[r2SCAN+rVV10] WGa2N4 [R-3]: net magnetic moment μ = 0.00 μ_B/atom